Computed values

| formula | space group | system | theory | result |
|---|---|---|---|---|
| AlFeMn | P4/nmm | - | r2SCAN+rVV10 | largest atomic moment 3.50 μB; magnetisation 0.00 T; size of the spin polarisation at Fermi level 0.00 %; lead of parallel spins over the best other order -4 meV per magnetic atom |
| Sc5SbSe5 | C2/m | (20-1) surface | DFT (r2SCAN) | surface energy 0.5 J/m² |
| Mn2WB4 | Immm | - | phonons alone in PBEsol, with the spins held in order, at 300 K | phonon-limited mean free path of electrons at 300 K 15.5 nm; phonon-limited resistivity at 300 K 12.27 μΩ cm |
| ZnSc3C | Pm-3m | - | DFT (r2SCAN) | net moment 0.2 μB per atom |
| Cu3PSe3S | Cm | - | DFT (r2SCAN) | bulk modulus 76 GPa |
| Ni2ZnO4 | I4_1/a | - | Meep, on r2SCAN with the gap of HSE06 | wire-grid extinction ratio at 248 nm 30.2 dB; wire-grid transmittance at 248 nm 45 % |
| defect chalcopyrite Ga2HgTe4 | - | - | r2SCANh | static permittivity 13 |
| AgMg2AlSe4 | I-42m | - | r2SCAN+rVV10 | lattice thermal conductivity in its best direction at 300 K by the Boltzmann equation in r2SCAN 2.59 W/(m K) |